Simulation summary

Formula, Symmetry, System, experiment, Functional, Remark, Result
amorphous Ta2O5 between TiN(001) electrodes with 5.2 more O per nm², -, Ti atom (bonded to 6 N at 1.77 to 2.42 Å; bonded to the added N; 0.3 Å outside the electrode's outer plane) at N on O's site (2.0 Å into the amorphous Ta2O5 from the electrode's outer plane) in a stack, -, r2SCAN, one small model of the interface, Bader charge of Ti (ground state) 1.99 e
AlCpCl2 adsorbed on Al-terminated D023-ZrAl3(110), -, -, -, RPBE//rev-vdW-DF2, the same calculation in rev-vdW-DF2 missed its lab check on binding energies, harmonic free energy of adsorption at 10 Pa (200 °C) 0.28 eV; harmonic free energy of adsorption at 10 Pa (300 °C) 0.55 eV; harmonic free energy of adsorption at 10 Pa (400 °C) 0.82 eV
clean InN(10-10), -, "reaction N2H4(g) → N2H3* + H* (dissociative adsorption; N2H3 goes to the In atom and H to the N atom) at two bonded surface atoms (bare In and bare N), 1.61 nm² cell", -, transition-state theory on rev-vdW-DF2//r2SCAN+rVV10, r2SCAN+rVV10 missed its lab check on barriers, "log10 of the rate constant of crossing the barrier in s⁻¹ (from the adsorbed state, 400 °C) 8.7; log10 of the rate constant of crossing the barrier in s⁻¹ (from the adsorbed state, 550 °C) 9.6; log10 of the rate constant of crossing the barrier in s⁻¹ (from the adsorbed state, 700 °C) 10.2"
Ge-I, -, "substitutional N impurity adjacent to a substitutional In impurity, most stable configuration of each charge state", -, HSE06, -, change in formation energy at a hydrostatic volume change of -1.5% (charge 0) -115 meV; change in formation energy at a hydrostatic volume change of +1.5% (charge 0) 109 meV; change in formation energy at -2% biaxial strain in the (001) plane in the most favourable orientation (charge 0) -220 meV; change in formation energy at +2% biaxial strain in the (001) plane in the most favourable orientation (charge 0) 171 meV; change in formation energy at -1% strain under uniaxial stress along [110] in the most favourable orientation (charge 0) -55 meV; change in formation energy at +1% strain under uniaxial stress along [110] in the most favourable orientation (charge 0) 40 meV
an N vacancy with added F near the interface of pseudomorphic Al0.25Ga0.75N on GaN(0001), -, "1.0 Å into the Al0.25Ga0.75N from interface 1, the Ga face, (0001), of GaN against Al0.25Ga0.75N", -, r2SCAN, one site in one model; a metastable level in HSE06; the same calculation in HSE06 missed its lab check, transition level above valence band of GaN (+2/+1) 2.35 eV; transition level above valence band of GaN (+1/0) 1.97 eV
Si(100)-(2×1):H with one H on each dimer atom, -, "etch step (*Si)2SiI2 + I(g) → (*Si)SiI3 + *Si• (I• breaking the Si-Si back bond; once the site has reacted with 1 HI), 1.18 nm² supercell", -, r2SCAN+rVV10, not checked against measurements; its electronic state is in doubt; without the halogen atom's spin-orbit coupling, reaction energy (from the separated reactants to the product) -0.79 eV
"substitutional magnesium (Mg_Ga) near the interface in an amorphous HfO2-on-InGaZnO4 stack, both layers amorphous", -, "z = 3.1 Å into amorphous InGaZnO4, with z = 0 at interface 1", -, TASK, one site in one model; a metastable level in HSE06; the glass itself may hold the carrier; includes a wider rearrangement of the stack; the same calculation in HSE06 missed its lab check, transition level above valence band of amorphous InGaZnO4 (0/-1) 0.70 eV
"Si0.5Ge0.5(100) with OH bonded to each dimer's Si and H bonded to its Ge, alternating from side to side along the dimer row", -, "band of the Si-O stretch of OH bonded to Si (2 modes per cell) at the reacting site after the step O-H* + MoO2Cl2 → O-MoO2Cl* + HCl, 1.2 nm² surface cell", -, r2SCAN+rVV10, one random arrangement of the alloy; the product may have lower forms, mean length of the stretching bonds 1.650 Å; Cartesian force constant between the bond's two atoms (along the bond) 25.3 eV/Å²; share of the named motion in the band 71 %
amorphous-phase Ga2O3, -, "O atom (bonded to 3 Ga; 3.33 Å from the defect) at interstitial H (charge -1; as a hydroxyl; nearest metals Ga at 2.4 Å, Ga at 2.5 Å, Ga at 2.6 Å, Ga at 2.6 Å and Ga at 2.9 Å)", -, r2SCAN, such values missed their lab check; a learned potential made the glass; metals trap two of the electrons; includes a lasting rearrangement of the glass, quadrupole coupling C_Q of ¹⁷O 6.81 MHz; field-gradient asymmetry η 0.14
ZrSiO4, #141, "O-site N adjacent to O-site N, charge -1, spin 1/2, about C1 symmetry, nucleus: Zr with 7 O at 2.13 to 2.30 Å and 1 N at 2.16 Å, 2.16 Å from the atom with the most spin", -, HSE06, this charge is never the stable one, net spin on the atom (in its Voronoi cell) 0.001 electrons; net s spin on the atom (in its PAW sphere) -0.002 electrons; net d spin on the atom (in its PAW sphere) -0.002 electrons
isolated Co adatom on Rh(111) covered with 0.25 ML of Cl, -, -, -, RPBE, not checked against measurements; the added element's arrangement is assumed, hopping diffusion barrier in the easiest direction 0.459 eV
perovskite CaTiO3 with 1 Bi for Ca and 1 Li for Ca in 8 formula units, -, "lowest arrangement found, stress-free, space group Pm, pseudocubic axes a ≤ b ≤ c, single domain at 0 K and fixed strain", -, LDA, "the same calculation in r2SCAN+rVV10 missed its lab check; the perovskite cell's tilts and polarity may come from its cation order; the cell is polar, so this may be a frozen ferroelectric's response; r2SCAN+rVV10 overestimates undoped CaTiO3's permittivity", permittivity between fields of ±1 MV/cm (along a) 113; polarization induced by 1 MV/cm (along a) 9.93 μC/cm²; energy density stored at 1 MV/cm (along a) 4.78 J/cm³
amorphous InGaZnO4 with 6.9 OH per nm², -, "reaction O-SiH(NMe2)2* + H2O → O-SiH(NMe2)(OH)* + HNMe2 (co-reactant's ligand exchange; following O-H* + SiH(NMe2)3 → O-SiH(NMe2)2* + HNMe2; the grafted Si is bonded to one O of the surface), 1.16 nm² cell", -, rev-vdW-DF2//r2SCAN+rVV10, not checked against measurements; one patch of a glass that a learned potential made, "adsorption energy before reaction (negative if bound) -0.73 eV; reaction energy (from the separated reactants to the separated products) -0.42 eV; reaction energy (from the separated reactants to the separated products, at the best site found) -0.48 eV; reaction energy (from the separated reactants to the adsorbed products, before desorption) -1.43 eV; desorption energy of the gaseous product 1.01 eV"
an O vacancy with 2 N in place of 2 O beside it near the interface of amorphous Al2O3 on amorphous SiO2, -, 0.6 Å into the amorphous Al2O3 from interface 1, -, HSE06, one site in one model, net spin moment (charge state -2) 0.00 μB
substitutional Cl on the O site in amorphous Ga-Zn-O (Ga:Zn = 5:1), -, "in place of an O atom that had three Ga nearest neighbors at 1.87, 1.93 and 1.95 Å", -, HSE06 (relaxed in HSE06), a learned potential made the glass; not checked against measurements; one site in one model; includes a lasting rearrangement of the glass, "Fermi level, counted upwards from the conduction band minimum, at which the ion takes two electrons and parts into a neutral O vacancy and a distant ion (charge +1) -0.39 eV"
β-Si3N4, -, "Si-site Re, charge +1, spin 1, about Cs symmetry, nucleus: N with 2 Si at 1.73 to 1.74 Å and 1 Re at 1.90 Å, 1.9 Å from the atom with the most spin, mean of 2 alike", -, HSE06, -, net p spin on the atom (in its PAW sphere) 0.069 electrons
"third transition state (TS3) in the aqueous cleavage of the Si-Si bond of SiF3-SiH3, a cluster model of silicon, by NH2O⁻", -, "3 further explicit waters, etchant at 1 mol/L, associative path; at this point: Si-N breaks", -, B3LYP-D4/C-PCM, -, Si-Si distance (bond to the leaving group) 2.356 Å; magnitude of the imaginary frequency 68 cm-1
an O vacancy with added H near the interface of amorphous La2O3 on amorphous SiO2, -, 2.4 Å into the amorphous La2O3 from interface 1, -, HISS, one site in one model; the glass itself may hold the carrier; includes a wider rearrangement of the stack; the same calculation in HSE06 missed its lab check, transition level above valence band of amorphous La2O3 (0/-1) 4.71 eV
"indium zinc oxide (amorphous, 2 In per 1 Zn)", -, "O atom (bonded to 3 In and 1 Zn; 3.44 Å from the defect) at interstitial H (charge -1; as a hydroxyl; nearest metals In at 2.2 Å, In at 2.5 Å, Zn at 2.5 Å, In at 2.9 Å and Zn at 3.2 Å)", -, LAK on r2SCAN geometries, "such values missed their lab check; a learned potential made the glass; it may ionize in a larger cell; metals trap two of the electrons, and in HSE06 such forms are almost never as stable as charge +1; the sign means little, as η is near 1", quadrupole coupling C_Q of ¹⁷O -2.24 MHz
an adatom of Ti on free-standing monolayer MoS2 (2H) under 2% biaxial compression, -, -, -, r2SCAN+rVV10 + spin-orbit coupling, such values missed their lab check, transition level above valence band (+2/+1) -0.01 eV; transition level below conduction band (+2/+1) 1.93 eV; transition level relative to the vacuum level (+2/+1) -6.04 eV
the gas-phase protolysis TaH2Cp2(OH) + H2O → TaHCp2(OH)2 + H2, -, -, -, PW6B95-D3(BJ)//ωB97X-D3(BJ), the same calculation in ωB97M-V missed its lab check on transition metals' reaction enthalpies, reaction enthalpy at 298 K -51.0 kJ/mol
zinc-blende InP, F-43m, "Pd on In's site, net spin 3 μB at charge 0 and 2 μB at charge -1", -, DD-r2SCAN, the spin is unsure, mass-weighted displacement ΔQ between the charge states (0/-1) 2.68 amu^½ Å; largest displacement of an atom between the charge states (0/-1) 0.11 Å
the aqueous cleavage of the Si-O bond of Si(OSiH3)F2-OSiH3 (a cluster model of SiO2) by H3PO4, -, "2 further explicit waters, etchant at 1 mol/L, associative path", -, r2SCAN-D4/SMD//B3LYP-D4, "this method missed its lab check; in ωB97M-V/SMD it lies below a neighboring minimum, so is no barrier from that side", "Gibbs energy of the first transition state relative to the separated reactants (Si-O forms, 25 °C) 25.6 kJ/mol; Gibbs energy of the second transition state relative to the separated reactants (H transfer, 25 °C) 44.1 kJ/mol"
ZnTe, #216, "Zn-site Cu, net magnetization 1 μB (q = 0), 0 μB (q = -1)", "ZnTe (F-43m): defect level above the valence band = 0.15 eV (for Cu, acceptor, Zn site), defect level above the valence band = 148 meV, or 0.148 eV (for Cu, acceptor)", DD-r2SCAN, -, transition level above valence band (0/-1) 0.35 eV; transition level below conduction band (0/-1) 2.15 eV